Simulation summary

compound, space group, theory, result
tetragonal K3UF7, I4_1/a, HSE06 hybrid DFT, computed minimum direct band gap 3.77 eV
orthorhombic K2TcN3, Cmcm, r2SCAN meta-GGA, volume per atom 20.0 A^3/atom
Ag2AuZn7, Cm, r2SCAN meta-GGA, reflectance (λ = 450 nm) 70 %; reflectance (λ = 550 nm) 71 %; reflectance (λ = 633 nm) 72 %; reflectance (λ = 650 nm) 73 %
cubic VCo, Pm-3m, r2SCAN meta-GGA, real part of the relative permittivity at 633 nm 19; imaginary dielectric function ε2(633 nm) 31